Computed values

Within r2SCAN meta-GGA, B2 RuGa in Pm-3m is found to have a density of states within about 0.2 eV of the Fermi level of 0.839 states/eV per atom and a mean Fermi velocity of 5.078 10⁵ m/s.

Within DFT (PBE), In2MgPb intermetallic in P63/mmc (remark: doubtful: the k-mesh, or the interpolation on it, may be too coarse) is found to have a density of states within about 0.2 eV of the Fermi level of 0.401 states/eV per atom.